According to rVV10, InAl3S4 (P63mc) has an electron effective mass of 0.54 electron masses.

At the PET-OMat-S (machine-learned potential) level, cubic Sr₂Ge (Fm3̄m, #225) shows a bulk modulus of 27 GPa.

At the hybrid DFT (HSE06) level, orthorhombic Cd₃S₂Se (Immm, #71) (remark: without LO-TO splitting) shows a highest zone-center phonon of 239 cm⁻¹.

At the DFT-PBEsol level, tetragonal Mg₂Cd₂ZnTe₅ (I4̄m2, #119) (remark: without LO-TO splitting) shows a highest zone-center phonon of 284 cm⁻¹.